According to DFT-r2SCAN, CaMgSb2 in I4/mmm, tetragonal has a polycrystalline shear modulus in the Voigt-Reuss-Hill approximation of 27.50 GPa, a VRH Young's modulus of 67.07 GPa, a single-crystal elastic constant C11 of 92.04 GPa, a single-crystal elastic constant C12 of 29.72 GPa, a single-crystal elastic constant C13 of 14.15 GPa and a single-crystal elastic constant C33 of 66.61 GPa.
At the PET-MAD-S 1.6 (machine-learned potential) level, ZrTl6 in Fm-3m, cubic (keeping the ZrIn6 lattice) shows a polycrystalline shear modulus in the Voigt-Reuss-Hill approximation of 26.40 GPa, a VRH Young's modulus of 70.29 GPa, a single-crystal elastic constant C11 of 93.11 GPa, a single-crystal elastic constant C12 of 57.48 GPa, a single-crystal elastic constant C44 of 34.37 GPa and a Poisson's ratio (Voigt–Reuss–Hill average) of 0.331.
At the SevenNet-l3i5 (machine-learned potential) level, Zn2NiO3 in P-3m1 shows a polycrystalline shear modulus in the Voigt-Reuss-Hill approximation of 63.46 GPa, a VRH Young's modulus of 170.4 GPa, a single-crystal elastic constant C11 of 276.2 GPa, a single-crystal elastic constant C12 of 133.0 GPa, a single-crystal elastic constant C13 of 126.8 GPa and a single-crystal elastic constant C33 of 294.7 GPa.
According to SevenNet-0 (machine-learned potential), ScAg4Sn in F-43m has a polycrystalline shear modulus in the Voigt-Reuss-Hill approximation of 20.27 GPa, a VRH Young's modulus of 56.22 GPa, a single-crystal elastic constant C11 of 101.5 GPa, a single-crystal elastic constant C12 of 73.23 GPa, a single-crystal elastic constant C44 of 25.82 GPa and a Poisson's ratio (Voigt–Reuss–Hill average) of 0.387.
According to DFT-PBEsol, MgMnF6 in P312 has a polycrystalline shear modulus in the Voigt-Reuss-Hill approximation of 39.64 GPa, a VRH Young's modulus of 98.79 GPa, a single-crystal elastic constant C11 of 101.0 GPa, a single-crystal elastic constant C12 of 36.80 GPa, a single-crystal elastic constant C13 of 45.17 GPa and a single-crystal elastic constant C33 of 135.8 GPa.
At the SevenNet-0 (machine-learned potential) level, Rh3Co13 in Cmm2 shows a polycrystalline shear modulus in the Voigt-Reuss-Hill approximation of 59.87 GPa, a VRH Young's modulus of 164.1 GPa, a Poisson's ratio (Voigt–Reuss–Hill average) of 0.371, an aggregate compressional wave velocity VP of 5.456 km/s, an isotropic aggregate VS of 2.473 km/s and an elastic Debye temperature θD of 368.9 K.
According to EAM (force field), Ni8CuAu3 in P-6m2, hexagonal has a polycrystalline shear modulus in the Voigt-Reuss-Hill approximation of 27.58 GPa, a VRH Young's modulus of 77.48 GPa, a single-crystal elastic constant C11 of 206.7 GPa, a single-crystal elastic constant C12 of 146.9 GPa, a single-crystal elastic constant C13 of 57.05 GPa and a single-crystal elastic constant C33 of 281.8 GPa.
According to PET-OMat-S (machine-learned potential), La4InGa3O12 in P-1, triclinic has a polycrystalline shear modulus in the Voigt-Reuss-Hill approximation of 64.98 GPa, a VRH Young's modulus of 170.2 GPa, a Poisson's ratio (Voigt–Reuss–Hill average) of 0.310, an aggregate compressional wave velocity VP of 5.837 km/s, an isotropic aggregate VS of 3.065 km/s and an elastic Debye temperature θD of 435.6 K.
At the MACE-MPA-0 (machine-learned potential) level, Ta2Co8NiGa in P3m1, trigonal shows a polycrystalline shear modulus in the Voigt-Reuss-Hill approximation of 64.38 GPa, a VRH Young's modulus of 174.6 GPa, a single-crystal elastic constant C11 of 304.2 GPa, a single-crystal elastic constant C12 of 161.1 GPa, a single-crystal elastic constant C13 of 145.0 GPa and a single-crystal elastic constant C33 of 309.5 GPa.
According to PET-OMAD-S (machine-learned potential), CdHg3Ge2Si2P8 in C2, monoclinic has a polycrystalline shear modulus in the Voigt-Reuss-Hill approximation of 28.82 GPa, a VRH Young's modulus of 76.50 GPa, a Poisson's ratio (Voigt–Reuss–Hill average) of 0.327, an aggregate compressional wave velocity VP of 4.496 km/s, an isotropic aggregate VS of 2.280 km/s and an elastic Debye temperature θD of 272.4 K.
At the EAM (force field) level, Fe5Co2Pd in R3m, rhombohedral shows a polycrystalline shear modulus in the Voigt-Reuss-Hill approximation of 69.64 GPa, a VRH Young's modulus of 185.9 GPa, a single-crystal elastic constant C11 of 313.0 GPa, a single-crystal elastic constant C12 of 136.9 GPa, a single-crystal elastic constant C13 of 111.8 GPa and a single-crystal elastic constant C33 of 342.0 GPa.
At the PET-OMat-S (machine-learned potential) level, Ce3FeIn in Pm-3m, cubic shows a polycrystalline shear modulus in the Voigt-Reuss-Hill approximation of 18.96 GPa, a VRH Young's modulus of 51.19 GPa, a single-crystal elastic constant C11 of 74.39 GPa, a single-crystal elastic constant C12 of 47.99 GPa, a single-crystal elastic constant C44 of 24.17 GPa and a Poisson's ratio (Voigt–Reuss–Hill average) of 0.350.